{"formula": "Cd2SeS", "sg": "Cm", "xc": "HSEsol", "remark": "doubtful: it includes the strain energy of another functional's geometry", "mixing energy relative to CdSe and CdS in the P63mc structure [meV per atom]": 2.833}